First-principles data

PET-MAD, on structures that it relaxed and DFT didn't run on Ti2In2N [R-3m], (0001) surface plane (remark: on (0001), next to In) finished: MLIP activation barrier Ea for H2O dissociation from the gas phase at MLIP-optimized geometries = 0.87 eV, dissociation barrier of adsorbed H2O (MLIP, on MLIP-relaxed structures) = 1.15 eV, ETS for H2O dissociation (relaxed and evaluated with an ML potential) = 0.87 eV, dissociative adsorption energy of H2O with fragments on neighboring sites, relaxed and evaluated with a machine-learned potential = 0.08 eV
r2SCAN meta-GGA run on NiCu8 [P-3m1], (0001) surface plane finished: work function φ = 4.88 eV
HSE06+D3 run on BiTe7S16 [R-3m] finished: average volume per atom = 23.4 Å³/atom
r2SCAN meta-GGA run on ScRuP [P-62m] finished: shear modulus G = 110 GPa, Young's modulus = 276 GPa
r2SCAN meta-GGA run on La2Mn2O3Se2 [I4/mmm], V_O^{×} finished: total magnetic moment difference (cell with one vacancy minus perfect cell) = 0.00 μ_B
r2SCAN meta-GGA run on La6Ir3Pd [P21/m], (20-1) surface plane finished: surface energy σ = 0.66 J/m2
r2SCAN meta-GGA run on Fe3Se4S2 [Pm] finished: volumetric mass density = 6.52 g/cc, ΔE vs. competing phases = 47 meV per atom, E_coh per atom = 3.68 eV per atom
r2SCAN+rVV10 run on Pr4C2Br5 [C2/m] finished: ΔHf = -1.60 eV per atom
r2SCAN meta-GGA run on CrCo6Ga5 [Cmmm] finished: highest magnetic moment on any atom = 2.28 μ_B, saturation magnetization = 0.00 T, unsigned degree of spin polarisation at EF = 0.00 %, magnetic energy difference ΔE = E_other − EFM (lowest-energy other order) = -9 meV per magnetic atom
r2SCAN+rVV10 run on Mg2HfIn3 [Cmmm] finished: net magnetization = 0.00 μB per atom
r2SCAN, with a whole hole run on AgAuTeS3 [P21/m], element: S, hole: whole finished: S K-edge E0 (first inflection, FCH) = 2469.9 eV, S K-edge first-peak energy with a full core hole = 2470.6 eV, full-core-hole (FCH) S 1s photoabsorption cross section at the lowest-energy peak = 0.191 Mb, energy of the strongest S K-edge peak (full core hole) = 2470.6 eV
RPBE run on cubic Laves phase TmIr2, (111) surface plane finished: RPBE adsorption energy of CO = -2.80 eV